Simulation summary

2H-tungsten diselenide, Cl_Se–V_Se pair, 2H polytype, at the measured lattice, charge -1, atom: Se with 3 W at 2.53 to 2.60 Å and 1 Cl at 3.20 Å, 3.2 Å from the defect / PBEsol ΔSCF on r2SCAN geometries (remark: such values missed their lab check, which had only other elements) / Se 3d core-electron binding energy shift (ΔCEBE) relative to the pristine lattice: -0.49 eV